First-principles data

[r²SCAN] 3C-silver: ΔH_f = 0.00 eV/atom
[r²SCAN] Ta3W13 (No. 221): ΔH_f = -0.07 eV/atom
[r²SCAN] Fe2Co3Ge (No. 164): ΔH_f = -0.21 eV/atom
[r2SCAN+U] hetaerolite (zinc manganite): ΔH_f = -1.97 eV/atom [observed: formation enthalpy = -1337 kJ/mol, or -1.9796 eV/atom (hetaerolite, 298.15 K)]
[r2SCAN+rVV10] Th3B2C3 (No. 10): ΔH_f = -0.55 eV/atom
[r²SCAN] Ba3Al5 (No. 194): ΔH_f = -0.29 eV/atom
[r²SCAN] anti-CdI2-type dititanium oxide: ΔH_f = -1.98 eV/atom
[r²SCAN] chalcopyrite BeGeAs2: ΔH_f = -0.24 eV/atom
[r²SCAN] matlockite-type BaBrF (P4/nmm): ΔH_f = -3.44 eV/atom
[r²SCAN] Na3BO3 (P21/c): ΔH_f = -2.14 eV/atom
[r²SCAN] Tl2HgSnSe4 (No. 121): ΔH_f = -0.44 eV/atom
[HSE06] LuVO3 perovskite: ΔH_f = -3.24 eV/atom
[r2SCAN+U] YCu3Cr4O12 (Im-3): ΔH_f = -1.98 eV/atom
[HSE06+D3] InAlTeS2 (No. 36): ΔH_f = -0.76 eV/atom
[r²SCAN] Hf5TiC6 (No. 12): ΔH_f = -1.04 eV/atom
[r²SCAN] AgCu3Se3 (R-3): ΔH_f = -0.15 eV/atom